Simulation summary

| compound | symmetry | case | method | result |
|---|---|---|---|---|
| rhombohedral SnZnSSe | R3m | ultrathin sheet, thickness 1 layer | rev-vdW-DF2 | hole mass (harmonic mean over directions) 1.976 m_e |
| SnB2TiO6 | R-3 | neutral O vacancy, 40-atom cell, from the pure elements | MACE-MPA-0 (machine-learned potential) | defect formation energy 5.72 eV |
| tetragonal KNa2CrO4 | I-42m | (100) surface plane, film thickness 11.5 Å | hybrid DFT (HSE06) | ionization potential 5.50 eV |
| monoclinic ordered Cd0.2Zn0.8Se0.8Te0.2 | Cm | neutral Se monovacancy (V_Se) (site 1 of 4), cell size N_atoms = 30 | LDA+U | net spin moment of the cell 0.085 μB; largest spin moment on one atom 0.017 μB |
| monoclinic ordered K0.4Li0.6Br | C2/m | - | DFT-PBEsol | lattice constant a 14.30 Å; lattice constant b 4.181 Å; lattice constant c 10.02 Å |
| orthorhombic Ti3Se | Cmcm | (010) surface plane, film thickness 14.1 Å | r²SCAN+D3(BJ)-ATM | work function 3.83 eV |
| cubic VMnCoSi | F-43m | - | PET-OMat-S (machine-learned potential) | energy of formation -0.49 eV per atom |
| monoclinic Fe3CoPd4 | C2/m | - | DFT-PBEsol | density of states within about 0.4 eV of the Fermi level 0.826 states/eV per atom; spin polarisation near the Fermi level -60.60 %; largest spin moment on one atom 2.994 μB |
| trigonal BaCa2MgSi2O8 | P-3 | Fe dopant on a Si site (Fe_Si), sublattice concentration 1/6 | DD-RSH-CAM | net spin moment of the cell 4 μB |
| TaPt2SeS4Te | Cm | - | DFT (LDA) | density of states within about 0.4 eV of the Fermi level 0.285 states/eV per atom |
| HfPtSi | P21/m | (010) surface, 5.8 Å film | PET-OMat-S (machine-learned potential) | surface energy 2.09 J/m² |
| HfPdAgAl | F-43m | (110) surface, 6.8 Å film | DFT (r2SCAN) | mean distance to the nearest neighbour 2.650 Å; distance between the film's outermost nuclei 5.345 Å; shortest distance between two atoms 2.578 Å |